r2SCAN gives La₂ScN₃ in P2₁/m, monoclinic a formation enthalpy of -1.66 eV per atom.